{"formula": "Ge2SbAlS5", "case": "sheet, isotropic in-plane strain of -0.8%", "xc": "RPBE", "remark": "doubtful", "ionization potential [eV]": 4.51}
{"formula": "In2Ga2SSe3", "case": "sheet, isotropic in-plane strain of +1.5%", "xc": "HSE06@PBE", "remark": "doubtful", "ionization potential [eV]": 6.35}
{"formula": "MoSe2", "case": "sheet, -1% biaxial strain in its plane", "xc": "HSE06@PBE", "ionization potential [eV]": 5.40}
{"formula": "ZrPtSe2Te2", "case": "sheet", "xc": "HSEsol", "remark": "doubtful: the step to a band edge, which was taken from another method's bands, may not hold here", "ionization potential [eV]": 4.67}
{"formula": "HfZrS4", "case": "sheet, uniaxial strain of +2% in the sheet plane, transverse to the shortest primitive vector", "xc": "PBE0@PBE", "ionization potential [eV]": 7.35}
{"formula": "GaTe (gallium telluride)", "case": "sheet, at the lattice parameters of GaSe", "xc": "HSE06@PBE", "ionization potential [eV]": 4.63}
{"formula": "WMoO6", "case": "sheet, isotropic in-plane strain of +1.6%", "xc": "MS2", "remark": "doubtful", "ionization potential [eV]": 8.38}
{"formula": "In5GaTe2Se4", "case": "sheet", "xc": "LAK", "remark": "doubtful", "ionization potential [eV]": 5.78}
{"formula": "Sb2Se3 (antimony selenide)", "case": "sheet", "xc": "r2SCAN", "ionization potential [eV]": 5.38}
{"formula": "InSe (indium monoselenide)", "case": "sheet", "xc": "PBEsol", "ionization potential [eV]": 6.01}
{"formula": "Hf2SSe3", "case": "sheet", "xc": "LDA", "ionization potential [eV]": 5.71}
{"formula": "PbO", "case": "sheet, +2% uniaxial strain along a shortest lattice vector, other dimensions held", "xc": "PBEsol", "ionization potential [eV]": 4.63}
{"formula": "MgCdCl4", "case": "sheet, uniaxial strain of +1% in the sheet plane, transverse to the shortest primitive vector", "xc": "PBEsol", "ionization potential [eV]": 7.95}
{"formula": "As2Se3 (arsenic triselenide)", "case": "sheet, uniaxial strain of +2.4% in the sheet plane, transverse to the shortest primitive vector", "xc": "r2SCAN", "ionization potential [eV]": 5.35}
{"formula": "WS2 (tungsten disulfide)", "case": "sheet", "xc": "PBE", "ionization potential [eV]": 5.71}
{"formula": "WMoTe4", "case": "sheet", "xc": "HSE03", "ionization potential [eV]": 5.00}